According to G0W0 from r2SCAN, before the exciton, RhVO4 (Pnc2) has a computed G0W0 band gap without excitonic effects of 0.64 eV.

According to r2SCAN+D4, C₄Cl₃N₃O₂ (Imm2) has an average volume per atom of 17.7 A^3/atom.

According to DFT-HSE06, ordered Cs₀.₅Na₂.₅As (Immm) has a computed band gap of 0.47 eV.

At the DFT-r2SCAN level, LuNa₃O₅Sn (C2/m) shows a volumetric mass density of 5.89 g/cm^3, a formation energy with respect to competing phases of 29 meV/atom and an atomization energy per atom of 4.85 eV atom⁻¹.